{"formula": "Ti2Ir4BeZn", "sg": "R-3m", "case": "element: Zn", "xc": "r2SCAN, harmonic", "root-mean-square displacement of Zn along one axis at 298 K by r2SCAN [Å]": 0.064}
{"formula": "trigonal IrZn5", "sg": "P3m1", "case": "element: Zn", "xc": "r2SCAN, harmonic", "root-mean-square displacement of Zn along one axis at 298 K by r2SCAN [Å]": 0.105}